Calculated properties

Ge7 Sn3 (Imm2) by PET-MAD-S 1.6 (machine-learned potential) -> shear modulus (VRH average) 28.19 GPa, modulus of elasticity (Hill average) 71.82 GPa, VRH Poisson's ratio 0.274, empirical Vickers hardness estimate 4.257 GPa, speed of sound (longitudinal, polycrystalline) 4.096 km/s, transverse acoustic velocity vT in polycrystalline form 2.286 km/s
LiAg4H5 (I4/m) by SevenNet-l3i5 (machine-learned potential) -> shear modulus (VRH average) 14.25 GPa, modulus of elasticity (Hill average) 40.14 GPa, c11 83.90 GPa, c12 71.66 GPa, c13 62.92 GPa, c33 90.23 GPa
Ag2HgZrS2TeSe (P1) by MACE-MPA-0 (machine-learned potential) -> shear modulus (VRH average) 8.07 GPa, modulus of elasticity (Hill average) 22.36 GPa, VRH Poisson's ratio 0.386, speed of sound (longitudinal, polycrystalline) 2.780 km/s, transverse acoustic velocity vT in polycrystalline form 1.198 km/s, θD from the mean sound velocity 131.6 K
C5 Sc8 Si1 (I-4) by PBEsol -> shear modulus (VRH average) 66.00 GPa, modulus of elasticity (Hill average) 160.3 GPa, highest zone-center phonon frequency of the computed cell 553.7 cm⁻¹, E_mix (ref. Sc4C3 and Sc4Si3, both I-43d) 115.8 meV/atom, VRH Poisson's ratio 0.214, speed of sound (longitudinal, polycrystalline) 6.930 km/s